Simulation summary

YIn2AlN4 [Pmm2]; GGA-PBE; volume 13 Å³/atom